Computed values

Task: estimate the HSE06//r2SCAN+rVV10 result for 7.5 Br/nm² adsorbed on the initially bare 4H-SiC (112̄0) surface (1.07 nm² cell) (remark: r2SCAN+rVV10 missed its lab check on level shifts).
Answer: change in vacuum level on surface modification, aligned to the potential in the slab interior 0.45 eV

Q: What does r2SCAN+rVV10 give for hydroxylated monoclinic ZrO₂(001) with a bridging OH coverage of 7.5 per nm², in which 7.5 OH per nm² have been replaced by F (1.07 nm² cell)?
A: The change in vacuum level on surface modification, aligned to the potential in the slab interior is 0.88 eV.

Task: estimate the r2SCAN+rVV10 result for GaN(10-10), with one OH on each top Ga and one H on each top N, after adsorbing 1.0 HCl per nm² (0.99 nm² cell) (remark: a rebuilt layer, which a real surface needn't reach).
Answer: change in vacuum level on surface modification, aligned to the potential in the slab interior 0.05 eV